Calculated properties

ωB97M-V/SMD//B3LYP-D4 predicts that the reaction in which aqueous acid, as H₃O⁺, hydrolyzes the Ge–N bond of a GeF₃-NH₂ cluster mimicking an oxidized germanium nitride surface (plus 3 explicit H2O, etchant conc. 1 M, proceeding associatively) (remark: this method missed its lab check) has an electronic energy of the reactant complex relative to the isolated reactants of -27.6 kJ mol⁻¹, a TS1 electronic energy relative to the free reactants (Ge-O bond forms) of -25.5 kJ mol⁻¹, an Eel(INT1, adduct) − Eel(separated reactants) of -63.0 kJ mol⁻¹, an electronic energy ΔE of the second TS (transfer of H) measured from the separated reactants of -60.4 kJ mol⁻¹, an INT2 (adduct) electronic energy relative to infinitely separated reactants of -91.2 kJ mol⁻¹ and an electronic energy of the third transition state (formation of the Ge–O bond) with respect to the isolated reactants of -83.9 kJ mol⁻¹.
HSE06 predicts that the N_O–S_O center in monoclinic Ga₂O₃ (global-minimum configuration found for each charge state) (remark: its two charges lie on unlike sites or axes; not checked against measurements) has a (+1/-1) charge transition level above the VBM at -1.5% hydrostatic volume change of 2.965 eV, a (+1/-1) charge transition level above the VBM at +1.5% hydrostatic volume change of 2.936 eV, a CTL (+1/-1) referenced to the valence band edge, -2% in-plane biaxial strain on (001) of 2.803 eV, a CTL (+1/-1) referenced to the valence band edge, +2% in-plane biaxial strain on (001) of 3.019 eV, a thermodynamic transition level ε(+1/-1) relative to the valence band maximum, uniaxial stress along [100] giving -1% strain of 2.907 eV and a thermodynamic transition level ε(+1/-1) relative to the valence band maximum, uniaxial stress along [100] giving +1% strain of 2.987 eV.